Simulation summary

1. single Ba atom inserted into an amorphous SiCN:H network with 39 at.% H, 0 charge state, average over supercells: r2SCAN meta-GGA (remark: the glass is a bond-switching model) Bader charge of Ba at the transition state of migration 1.52 e, total magnetic moment at the transition state of migration 0 Bohr magnetons, d_min(Ba–X), X = any atom, migration saddle point 2.29 Å, strain energy of the glass at the transition state of migration 5.35 eV
2. Ba interstitial in carbon-doped oxide (SiCOH) with CH3:Si = 2:3, charge state 0, averaged over the lowest-energy site in each cell: r2SCAN meta-GGA (remark: the glass is a bond-switching model) electrons lost by Ba according to Bader charge analysis 1.65 e, net magnetic moment (spin) 0 Bohr magnetons